Crystal	Symmetry	System	Method	Remark	Principal ⁶⁹Ga hyperfine value (smallest in size) [MHz]	Principal ⁶⁹Ga hyperfine value (middle in size) [MHz]	Principal ⁶⁹Ga hyperfine value (largest in size) [MHz]
zincblende GaAs	#216	Mn_{Ga} defect, charge 0, spin 2, about C3v symmetry, nucleus: Ga with 4 As at 2.43 to 2.46 Å, 4.04 Å from the atom with the most spin, mean of 6 alike	HSE	the isotropic part lacks core polarization	17.1	17.4	19.5
beta-Ga2O3	C2/m	Be on Ga's site next to interstitial Li, charge +1, spin 1/2, on the Ga site with 4 O at a mean 1.84 Å, about Cs symmetry, nucleus: Ga with 5 O at 1.82 to 1.99 Å and 1 Li at 2.36 Å, 2.35 Å from the atom with the most spin	HSE	the isotropic part lacks core polarization	-85.0	-91.6	-92.2
wurtzite GaN	P63mc	Li on Ga's site next to interstitial Li, charge +1, spin 1, about Cs symmetry, nucleus: Ga with 4 N at 1.92 to 1.94 Å, 1.94 Å from the atom with the most spin, mean of 2 alike	HSE	the isotropic part lacks core polarization	-51.0	-52.9	-53.3